DFT results

ωB97M-V//r2SCAN+rVV10 run on Si(100)-(2×1), with one F on each dimer atom, etch step (*O)2(*SiF)SiF + F(g) → (*O)2SiF2 + *SiF• (F• breaking the Si-Si dimer bond; O inserted in two of its back bonds), 1.18 nm² cell (remark: not checked against measurements) finished: E(product) − E(separated reactants) = -4.31 eV
r2SCAN+rVV10//rev-vdW-DF2 run on elementary step PH3* → PH2* + H* at the Al/Ru-terminated (110) surface of RuAl (remark: not checked against measurements; the slab's lower magnetic state isn't used) finished: ΔE_rxn (species adsorbed separately) = -1.22 eV
RPBE//rev-vdW-DF2 run on elementary step SiHOC(CH3)(CHC(CH3)(O))* → SiOC(CH3)(CHC(CH3)(O))* + H* over the Ir(100) slab (remark: not checked against measurements) finished: ΔE_rxn (species adsorbed separately) = -0.62 eV
RPBE//r2SCAN+rVV10 run on H-terminated 4H-SiC(0001) (one H per surface Si atom), etch step (*C)2SiF2 + HF(g) + H2O(g) → (*C)SiF3 + *CH + H2O(g) (HF breaking the Si-C back bond, with H2O as the proton's relay; once the site has reacted with 1 HF), periodic slab with a lateral area of 0.98 nm² (remark: not checked against measurements; on the hexagonally stacked one of this polytype's two terraces) finished: net energy change from separated reactants to separated products at the best site located = -0.50 eV
r2SCAN+rVV10//rev-vdW-DF2 run on reaction iPr-amd* → CH3CH(CH3)NCCH3* + CH3CH(CH3)N* on Co/Si-terminated CoSi2(110), iPr-amd: N,N'-diisopropylacetamidinate (remark: not checked against measurements) finished: ΔE_rxn (species adsorbed separately) = -1.13 eV
r2SCAN+rVV10//rev-vdW-DF2 run on the reaction (CH3)2NNH2* → CH3N(CH2)NH2* + H* on Co(0001) (remark: not checked against measurements) finished: ΔE_rxn (species adsorbed separately) = -0.15 eV
r2SCAN+rVV10//rev-vdW-DF2 run on the reaction CH2CH(CH2)O* → CH2CHCH2* + O* on Pt(111) (remark: not checked against measurements) finished: ΔE_rxn (species adsorbed separately) = -0.41 eV
RPBE//r2SCAN+rVV10 run on (101) surface of α-cristobalite SiO2 with 4.9 Q³ silanols per nm², reaction O-SiH2(NHtBu)* + NH2 → O-SiH(NHtBu)* + NH3 (hydrogen abstraction by a radical; following O-H* + SiH2(NHtBu)2 → O-SiH2(NHtBu)* + tBuNH2; the grafted Si is bonded to one O of the surface), periodic cell with a 1.63 nm² cross section (remark: not checked against measurements) finished: reaction energy with reactants and products at infinite separation = -0.92 eV, E(adsorbed products before desorption) − E(separated reactants) = -1.06 eV, gaseous product desorption energy = 0.14 eV
rev-vdW-DF2//r2SCAN+rVV10 run on clean GaAs(110) surface, etch step *AsH2 + *AsH → *As + AsH3(g) (AsH3 forming from AsH2 and a neighbouring AsH; once the site has reacted with 3 HBr), periodic slab with a lateral area of 1.35 nm² (remark: not checked against measurements; the initial surface may have a lower form; the product's form varies between like surfaces) finished: rxn energy (to sep. products) = 1.18 eV, energy of reaction to the adsorbed products, before desorption = 0.35 eV
RPBE//rev-vdW-DF2 run on SiH3Cl* → SiH2Cl* + H* step on Si-terminated Mo3Si(110) at a PF3 precoverage of 3.7 nm⁻², simulation cell of 1.35 nm² in the surface plane (remark: not checked against measurements; the layer rearranges into a higher form than its reference, and a lower one may exist) finished: ΔE_rxn (species adsorbed separately) = -0.10 eV
r2SCAN+rVV10 run on Hf2Si2O5N2 with an amorphous structure, reaction Si-N + H2 → Si-H + H-N of one molecule with one Si-N bond, at one 1.74 Å bond picked as typical, with the attacked Si bonded to 1 O and 3 N, and the leaving N to 2 Si and 1 Hf at angles of 91° and 138° to the bond (remark: this method missed its lab check on reaction energies; a learned potential made the glass; the search is unsure in glasses with a metal; the attacked bond doesn't fully break) finished: net reaction energy E_rxn (reference: molecule in vacuum and empty glass matrix, negative values favorable) = 1.14 eV
RPBE//rev-vdW-DF2 run on adsorbed CH3C(CH2)NC(CH2)NC(CH2)CH3 → adsorbed CH3C(CH)NC(CH2)NC(CH2)CH3 + adsorbed H on η2-CuAl(001) with Al/Cu termination, lattice axes labelled so that b < c < a (remark: not checked against measurements) finished: ΔE_rxn (species adsorbed separately) = 0.08 eV
RPBE//rev-vdW-DF2 run on the reaction BH3* → BH2* + H* on Mo(321) precovered with 16.2 B per nm², 1.11 nm² cell (remark: not checked against measurements; the search may have missed a lower arrangement of the layer) finished: ΔE_rxn (species adsorbed separately) = 0.00 eV
r2SCAN on r2SCAN+rVV10 geometries run on LaAlO3 with an amorphous structure, reaction Al-O + H2O → Al-OH + H-O of one molecule with one Al-O bond, at one 1.71 Å bond between the attacked Al (bonded to 4 O) and the leaving O (bonded to 1 Al and 2 La, at 128° and 130° to the bond), selected for its low transition state (remark: the same calculation in r2SCAN+rVV10 missed its lab check on reaction energies; a learned potential made the glass; other bonds change too; the search is unsure in glasses with a metal; the attacked bond doesn't fully break; includes a lasting rearrangement of the glass) finished: net reaction energy E_rxn (reference: molecule in vacuum and empty glass matrix, negative values favorable) = -0.56 eV
optB88-vdW//rev-vdW-DF2 run on the reaction HCOOH* → CHOH* + O* on Ru(0001) precovered with 2.9 PF3 per nm², 1.02 nm² cell (remark: not checked against measurements; an adsorbed state may be short-lived) finished: ΔE_rxn (species adsorbed separately) = -0.41 eV
PBE0-D3(BJ) on r2SCAN+rVV10 geometries run on La2Si2O7 with an amorphous structure, reaction La-O + NH3 → La-NH2 + H-O of one molecule with one La-O bond, site-averaged over 3 representative bonds (remark: the same calculation in r2SCAN+rVV10 missed its lab check on reaction energies; a learned potential made the glass; the search is unsure in glasses with a metal; at some sites the attacked bond doesn't fully break; at some sites it includes a lasting rearrangement of the glass) finished: net reaction energy E_rxn (reference: molecule in vacuum and empty glass matrix, negative values favorable) = 1.10 eV
RPBE//rev-vdW-DF2 run on SiH3CH3* → SiH2CH3* + H* on the Ni-terminated δ-Ni2Si(100) surface (b < a < c setting) with 5.7 Cl/nm² preadsorbed, simulation cell of 1.05 nm² in the surface plane (remark: not checked against measurements; the layer rearranges into a higher form than its reference, and a lower one may exist) finished: ΔE_rxn (species adsorbed separately) = -0.06 eV
optB88-vdW//rev-vdW-DF2 run on reaction SiCl* → Cl* + Si* on Si-terminated tetragonal WSi2(112) precovered with 14.5 Si per nm², simulation cell of 1.24 nm² in the surface plane (remark: not checked against measurements; the surface itself rearranges; the layer rearranges into a lower form than its reference; the search may have missed a lower arrangement of the layer) finished: ΔE_rxn (species adsorbed separately) = -0.30 eV
rev-vdW-DF2 run on Zr(C2H5)Br3* → ZrBr3* + C2H5* on D0₂₃ ZrAl3(110) (Al-terminated) (remark: this method puts whole depositions too far uphill) finished: ΔE_rxn (species adsorbed separately) = 0.38 eV
r2SCAN+rVV10 run on fluorinated wz-ZnO(10-10), 11.9 F nm⁻², ligand transfer F* + BI3 → I* + BFI2, which hands I to a top Zn atom (originally bonded to 4 F and 1 O), lateral cell area of 1.34 nm² (remark: not checked against measurements; the product has a lower form; the surface is metastable, as it has a lower form) finished: ΔE (separated reactants → separated products) = -0.86 eV, E_des of the gaseous product = 0.78 eV
r2SCAN on r2SCAN+rVV10 geometries run on Si44O66 model of amorphous SiOₓ with x = 1.5, reaction Si-O + HCl → Si-Cl + H-O of one molecule with one Si-O bond, lowest value found among bonds of this type (remark: the same calculation in r2SCAN+rVV10 missed its lab check on reaction energies; the glass is a bond-switching model) finished: net reaction energy E_rxn (reference: molecule in vacuum and empty glass matrix, negative values favorable) = 0.04 eV
r2SCAN+rVV10//rev-vdW-DF2 run on the reaction SiH2OC(CF3)(CHC(CF3)(O))* → SiHOC(CF3)(CHC(CF3)(O))* + H* on Rh(100) (remark: not checked against measurements) finished: ΔE_rxn (species adsorbed separately) = -1.13 eV
optB88-vdW//rev-vdW-DF2 run on reaction Ni(CO)* → Ni* + CO* on Al/Ni-terminated NiAl(110) precovered with 4.3 Al(CH3) per nm², simulation cell of 0.94 nm² in the surface plane (remark: this method puts whole depositions too far uphill) finished: ΔE_rxn (species adsorbed separately) = 0.61 eV
RPBE//rev-vdW-DF2 run on reaction MeCpH* → (MeCp)* + H* on Si-terminated HfSi(210) (axes b < c < a), MeCpH: 1-methylcyclopentadiene (remark: not checked against measurements) finished: ΔE_rxn (species adsorbed separately) = -0.66 eV
r2SCAN+rVV10 run on Si0.5Ge0.5(100) 2×1 with a single F bonded to each dimer atom, etch step (*Ge)(*GeF)(*Si)SiF + F(g) → (*Ge)(*GeF)SiF2 + *Si• (F• breaking the Si-Si back bond), starting geometry around one Si atom: bonds of 1.59 Å (Si-F), 2.36 Å (Si-Si), 2.39 and 2.47 Å (Si-Ge), in a cell of 1.22 nm² (remark: not checked against measurements; a structure isn't fully relaxed; its electronic state is in doubt; one random arrangement of the alloy) finished: E(product) − E(separated reactants) = -3.73 eV
RPBE//rev-vdW-DF2 run on reaction TiCpCl3* + H* → TiCl3* + CpH* on Si/Ti-terminated C54-TiSi2(131) (axes a < b < c) (remark: this method puts whole depositions too far uphill) finished: ΔE_rxn (species adsorbed separately) = -0.92 eV
RPBE//rev-vdW-DF2 run on reaction Al(iPr-amd)Cl2* → AlCl2* + iPr-amd* on Al/Cu-terminated θ-CuAl2(101), iPr-amd: N,N'-diisopropylacetamidinate (remark: this method puts whole depositions too far uphill) finished: ΔE_rxn (species adsorbed separately) = 0.12 eV
r2SCAN+rVV10//rev-vdW-DF2 run on surface reaction Mo(NH)(PF3)4(ads) → Mo(NH)(PF3)3(ads) + PF3(ads) on Mo/N-terminated β-Mo2N(001) (remark: this method puts whole depositions too far uphill; a bond is so stretched that an adsorbate may be little more than its pieces) finished: ΔE_rxn (species adsorbed separately) = -0.22 eV
r2SCAN+rVV10//rev-vdW-DF2 run on the reaction SiF4* → SiF3* + F* on Si-terminated NbSi2(10-12) precovered with 5.2 Cl per nm², 1.53 nm² cell (remark: not checked against measurements) finished: ΔE_rxn (species adsorbed separately) = -0.17 eV
rev-vdW-DF2//r2SCAN+rVV10 run on pristine (111) facet of bixbyite-phase In2O3, etch step (*Cl)2(*O)2(*OH)InCl → the surface without it + InCl3(g) (InCl3 leaving; once the site has reacted with 3 HCl), periodic slab with a lateral area of 1.78 nm² (remark: not checked against measurements; it's only for a move to another site; other bonds change too) finished: energy of reaction to the adsorbed products, before desorption = -0.04 eV
optB88-vdW//rev-vdW-DF2 run on reaction MoH(Cp)* → Mo(Cp)* + H* on Si-terminated Mo5Si3(110) (remark: this method puts whole depositions too far uphill) finished: ΔE_rxn (species adsorbed separately) = -0.09 eV
RPBE//rev-vdW-DF2 run on dissociation of AlH(CH3)2* into Al(CH3)2* and H* on the Al-terminated Al3Ti(110) surface precovered with 17.1 Al atoms/nm², simulation cell of 1.4 nm² in the surface plane (remark: this method puts whole depositions too far uphill) finished: ΔE_rxn (species adsorbed separately) = 0.29 eV